First-principles data

- hydroxylated wurtzite ZnO(0001), with 5.6 bridging OH per nm², surface Zn atom (bonded to 4 O; 1.3 Å below the adsorbate-free surface's top heavy atom; one of 2 alike) beside intact adsorbed H2O2, coverage 0.92 per nm²: r2SCAN on r2SCAN+rVV10 geometries (remark: the slab has an unscreened polarization field; at best metastable, as a reacted form is lower; a bond of the surface opens) Q$_{Bader}$ of Zn (ground state) 1.29 e, net Bader charge of the core-ionized zinc atom, core-hole charge included 1.85 e, max–min spread in initial-state Zn 2p3/2 chemical shifts among like atoms 0.07 eV